Calculated properties

Calculations on the reaction MoOCl4* + H2 → MoHOCl3* + HCl on amorphous Ta2O5 with 4.7 OH per nm², carrying the product of MoCl5 → MoCl4* + Cl* (with one of the surface's O pulled off it and onto the Mo in the product's settled form) (1.27 nm² cell, gas at 10 Pa) with transition-state theory on ωB97M-V//r2SCAN+rVV10 (remark: not checked against measurements; one patch of a glass that a learned potential made; the precursor's own reaction is doubtful; the reference surface relaxed to a lower form; the slab has a lower form) yield a log₁₀ of the net reaction rate per surface site (s⁻¹) at 150 °C, side reactions ignored of -11.9, a log₁₀ of the net reaction rate per surface site (s⁻¹) at 250 °C, side reactions ignored of -9.1, a log₁₀ of the net reaction rate per surface site (s⁻¹) at 350 °C, side reactions ignored of -7.3 and a log₁₀ of the net reaction rate per surface site (s⁻¹) at 450 °C, side reactions ignored of -5.9. With transition-state theory on r2SCAN+rVV10, we obtain for the reaction Ru(tmm)(CO)3 → Ru(tmm)(CO)2* + CO* (Ru(tmm)(CO)3 = tricarbonyl(trimethylenemethane)ruthenium) at a full inhibitor layer of CF3COOH (bound by CF3COOH → C2O2F3* + ½ H2; 5.6 per nm²), less one molecule per cell, on clean (100)-oriented TiN surface (1.78 nm² supercell, gas pressure 10 Pa) (remark: not checked against measurements; from a constrained structure, not a true saddle; its electronic state is in doubt; the product can fall back, so it assumes a further step that takes 1 s; with estimated vibrations) a log₁₀ of the net reaction rate per surface site (s⁻¹) at 150 °C, side reactions ignored of -17.1, a log₁₀ of the net reaction rate per surface site (s⁻¹) at 250 °C, side reactions ignored of -16.4 and a log₁₀ of the net reaction rate per surface site (s⁻¹) at 350 °C, side reactions ignored of -15.9. Calculations on the reaction O-[C2H6ClSi]* + MoO2Cl2 → O-MoOCl2(O[C2H6ClSi])* at a full inhibitor layer of dichlorodimethylsilane (bound by SiMe2Cl2 + H* → SiC2H6Cl* + HCl; 2.8 per nm²), less one molecule per cell, on a-SiO2 (4.1 OH/nm²) (1.45 nm² supercell, gas pressure 10 Pa) with transition-state theory on rev-vdW-DF2//r2SCAN+rVV10 (remark: not checked against measurements; an unconfirmed saddle; one patch of a glass that a learned potential made; the product can fall back, so it assumes a further step that takes 1 s; the slab has a lower form; with estimated vibrations) yield a log₁₀ of the net reaction rate per surface site (s⁻¹) at 250 °C, side reactions ignored of -13.9, a log₁₀ of the net reaction rate per surface site (s⁻¹) at 400 °C, side reactions ignored of -11.3 and a log₁₀ of the net reaction rate per surface site (s⁻¹) at 550 °C, side reactions ignored of -11.5. Calculations on the reaction Hf(NMe2)4 → HfC8H24N4(H)* (in which the surface's O-H bond parts, with what it took from the surface in brackets; Hf(NMe2)4 = tetrakis(dimethylamido)hafnium) at a full inhibitor layer of hexanethiol (bound by HexSH + OH* → C6H13S* + H2O; 4.2 per nm²), less one molecule per cell, on a-HfO2 (6.7 OH/nm²) (1.19 nm² supercell, gas pressure 10 Pa) with transition-state theory on ωB97M-V//r2SCAN+rVV10 (remark: not checked against measurements; from a constrained structure, not a true saddle; one patch of a glass that a learned potential made; the product can fall back, so it assumes a further step that takes 1 s; the reference layer relaxed to a lower form; the top may be a constrained point on the way into the layer; with estimated vibrations) yield a log₁₀ of the net reaction rate per surface site (s⁻¹) at 150 °C, side reactions ignored of -7.2, a log₁₀ of the net reaction rate per surface site (s⁻¹) at 250 °C, side reactions ignored of -9.8 and a log₁₀ of the net reaction rate per surface site (s⁻¹) at 350 °C, side reactions ignored of -11.6. Calculations on the reaction N-H* + TiBr4 → N-TiBr3* + HBr on NH2/NH-terminated amorphous Si3N4 (4.3 NH2/nm², 4.3 NH/nm²) (1.16 nm² supercell, gas pressure 10 Pa) with transition-state theory on optB88-vdW//r2SCAN+rVV10 (remark: r2SCAN+rVV10 missed its lab check on sticking probabilities; includes a surface proton's move; its edge-sharing tetrahedra may be unusually reactive; one patch of a glass that a learned potential made; the adsorbed by-product has given its proton to another atom; the saddle may be that of another motion; the slab has a lower form) yield a log₁₀ of the net reaction rate per surface site (s⁻¹) at 150 °C, side reactions ignored of 0.8, a log₁₀ of the net reaction rate per surface site (s⁻¹) at 250 °C, side reactions ignored of 3.1, a log₁₀ of the net reaction rate per surface site (s⁻¹) at 350 °C, side reactions ignored of 3.7 and a log₁₀ of the net reaction rate per surface site (s⁻¹) at 450 °C, side reactions ignored of 3.3. With transition-state theory on optB88-vdW//r2SCAN+rVV10, we obtain for the reaction [C8H17S]* + MoO2Cl2 → Cl* + [C8H17S]MoO2Cl at a full inhibitor layer of 1-octanethiol (bound by OctSH + OH* → C8H17S* + H2O; 4.5 per nm²) on amorphous Al2O3 with 7.2 OH per nm² (1.11 nm² cell, gas at 10 Pa) (remark: not checked against measurements; from a constrained structure, not a true saddle; one patch of a glass that a learned potential made; the slab has a lower form; the top may be a constrained point on the way into the layer; with estimated vibrations) a log₁₀ of the net reaction rate per surface site (s⁻¹) at 250 °C, side reactions ignored of -0.5, a log₁₀ of the net reaction rate per surface site (s⁻¹) at 400 °C, side reactions ignored of -0.4 and a log₁₀ of the net reaction rate per surface site (s⁻¹) at 550 °C, side reactions ignored of -0.3. With transition-state theory on r2SCAN+rVV10, we obtain for the reaction Mo(MeCp)(CO)2(NO) → O* + C8H7MoNO2* (Mo(MeCp)(CO)2(NO) = dicarbonyl(methylcyclopentadienyl)(nitrosyl)molybdenum) at a full inhibitor layer of (dimethylamino)trimethylsilane (bound by SiMe3(NMe2) → SiC5H14N* + ½ H2; 2.0 per nm²), less one molecule per cell, on W(110) (clean surface) (1.48 nm² supercell, gas pressure 10 Pa) (remark: not checked against measurements; an upper limit; with estimated vibrations) a log₁₀ of the net reaction rate per surface site (s⁻¹) at 150 °C, side reactions ignored of 4.2, a log₁₀ of the net reaction rate per surface site (s⁻¹) at 250 °C, side reactions ignored of 4.2 and a log₁₀ of the net reaction rate per surface site (s⁻¹) at 350 °C, side reactions ignored of 4.1. Calculations on the reaction MoCl5 → MoCl4* + Cl* at a full inhibitor layer of trimethoxy(phenyl)silane (bound by SiPh(OMe)3 → SiC9H13O3* + ½ H2; 1.3 per nm²) on bare Mo(110) (1.54 nm² cell, gas at 10 Pa) with transition-state theory on r2SCAN+rVV10 (remark: not checked against measurements; an upper limit; other bonds change too; with estimated vibrations) yield a log₁₀ of the net reaction rate per surface site (s⁻¹) at 250 °C, side reactions ignored of 4.1, a log₁₀ of the net reaction rate per surface site (s⁻¹) at 400 °C, side reactions ignored of 4.1 and a log₁₀ of the net reaction rate per surface site (s⁻¹) at 550 °C, side reactions ignored of 4.0. Calculations on the reaction Ru(EtCp)2 → C14H17Ru* + H* (by C-H scission; Ru(EtCp)2 = bis(ethylcyclopentadienyl)ruthenium) at a full inhibitor layer of benzenethiol (bound by PhSH → C6H5S* + ½ H2; 5.4 per nm²), less one molecule per cell, on Cu(111) (clean surface) (1.48 nm² supercell, gas pressure 10 Pa) with transition-state theory on optB88-vdW//r2SCAN+rVV10 (remark: not checked against measurements; an unconfirmed saddle; assumes that the H is carried off; the inhibitors move aside, over an unknown barrier; with estimated vibrations) yield a log₁₀ of the net reaction rate per surface site (s⁻¹) at 150 °C, side reactions ignored of -24.9, a log₁₀ of the net reaction rate per surface site (s⁻¹) at 250 °C, side reactions ignored of -20.3 and a log₁₀ of the net reaction rate per surface site (s⁻¹) at 350 °C, side reactions ignored of -17.1. Calculations on the reaction O-[C5H13O2Si]* + Hf(NMe2)4 → O-Hf(NMe2)3* + [C5H13O2Si]NMe2* (Hf(NMe2)4 = tetrakis(dimethylamido)hafnium) at a full inhibitor layer of trimethoxy(propyl)silane (bound by Si(nPr)(OMe)3 + H* → SiC5H13O2* + CH4O; 2.3 per nm²), less one molecule per cell, on hydroxylated monoclinic ZrO2(-111), with 4.5 bridging OH per nm² (1.33 nm² cell, gas at 10 Pa) with transition-state theory on HSE06-D3(BJ)//r2SCAN+rVV10 (remark: not checked against measurements; from a constrained structure, not a true saddle; the product can fall back, so it assumes a further step that takes 1 s; the true top may be higher; with estimated vibrations) yield a log₁₀ of the net reaction rate per surface site (s⁻¹) at 150 °C, side reactions ignored of -26.9, a log₁₀ of the net reaction rate per surface site (s⁻¹) at 250 °C, side reactions ignored of -21.8 and a log₁₀ of the net reaction rate per surface site (s⁻¹) at 350 °C, side reactions ignored of -20.3. Calculations on the reaction Ru(tmm)(CO)3 → Ru(tmm)(CO)2* + CO* (Ru(tmm)(CO)3 = tricarbonyl(trimethylenemethane)ruthenium) at a full inhibitor layer of 1-hexyne (bound by BuCCH → C6H9* + ½ H2; 6.3 per nm²) on Ru(0001) (clean surface) (1.57 nm² supercell, gas pressure 10 Pa) with transition-state theory on r2SCAN+rVV10 (remark: not checked against measurements; from a constrained structure, not a true saddle; the final products' energy is unknown; with estimated vibrations) yield a log₁₀ of the net reaction rate per surface site (s⁻¹) at 150 °C, side reactions ignored of -92.0, a log₁₀ of the net reaction rate per surface site (s⁻¹) at 250 °C, side reactions ignored of -74.7 and a log₁₀ of the net reaction rate per surface site (s⁻¹) at 350 °C, side reactions ignored of -62.9. Calculations on the reaction O-H* + MoOCl4 → O-MoOCl3* + HCl on amorphous Si2N2O with 1.7 NH2, 3.4 OH and 3.4 NH per nm² (1.18 nm² cell, gas at 10 Pa) with transition-state theory on r2SCAN+rVV10 (remark: this method missed its lab check on sticking probabilities; its edge-sharing tetrahedra may be unusually reactive; one patch of a glass that a learned potential made; the adsorbed by-product has given its proton to another atom; the slab has a lower form) yield a log₁₀ of the net reaction rate per surface site (s⁻¹) at 150 °C, side reactions ignored of 4.2, a log₁₀ of the net reaction rate per surface site (s⁻¹) at 250 °C, side reactions ignored of 4.1, a log₁₀ of the net reaction rate per surface site (s⁻¹) at 350 °C, side reactions ignored of 3.9 and a log₁₀ of the net reaction rate per surface site (s⁻¹) at 450 °C, side reactions ignored of 3.3.